DFT results

* polar Pca2₁ Hf0.5Zr0.5O2 with cation-site fractions of 3.12% Ga and 3.12% Ta, fully relaxed, single Hf15Zr15GaTaO64 SQS: r²SCAN+rVV10 cell volume normalized per cation site 33.34 Å³, mean displacement of the anions along the polar axis from the cubic fluorite positions 0.276 Å
* wurtzite AlN co-doped with Zn (8.33% of cation sites) and Zr (8.33% of cation sites), (0001) film, +3% biaxial strain, one Al40Zn4Zr4N48 SQS: r²SCAN+rVV10 cell volume normalized per cation site 22.51 Å³, c/a ratio 1.501, average internal parameter u 0.3960, σ_in-plane, mean (+ tensile, − compressive) 11.1 GPa
* Sc-doped wurtzite GaN with Sc on 50% of cation sites, (0001) epitaxial film, -2% biaxial strain, alloy modeled by one Ga24Sc24N48 SQS, polarization reversal of 48 formula units along the lowest path found without constraints: r²SCAN+rVV10 volume per cation at the transition state 25.48 Å³, c/a ratio at the transition state 1.615, calculated band-gap energy (at the transition state) 2.85 eV
* wurtzite AlN doped with Zr (6.25% of cation sites), charge-compensated by cation vacancies (2.08% of cation sites), stress-free, single Al44Zr3N48 special quasirandom structure, collective polarization reversal through the hexagonal-BN-like intermediate: r²SCAN+rVV10 volume per cation at the transition state 20.19 Å³, c/a ratio at the transition state 1.298, calculated band-gap energy (at the transition state) 3.17 eV
* polar orthorhombic HfO2 (space group 29) with a cation-site Ce fraction of 3.12%, stress-free, one SQS (Hf31CeO64), homogeneous switching, polar layers become spacers and spacers become polar: r²SCAN+rVV10 (remark: another path to the same state is lower) volume per cation at the transition state 35.43 Å³, calculated band-gap energy (at the transition state) 2.55 eV
* Lu+Nb co-substituted ZrO2 with the tetragonal P42/nmc structure (cation-site fractions: 3.12% Lu, 3.12% Nb), fully relaxed, single Zr30LuNbO64 SQS: r²SCAN+rVV10 cell volume normalized per cation site 33.62 Å³
* wurtzite GaN co-doped with Sr (16.7% of cation sites) and Ge (16.7% of cation sites), fully relaxed, single Ga32Sr8Ge8N48 SQS: r²SCAN+rVV10 cell volume normalized per cation site 25.11 Å³, c/a ratio 1.619, average internal parameter u 0.3793
* tetragonal (P42/nmc) ZrO2 with Lu on 6.25% of the cation sites and Nb on 6.25% of the cation sites, stress-free, one quasi-random Zr28Lu2Nb2O64 cell: r²SCAN+rVV10 cell volume normalized per cation site 33.65 Å³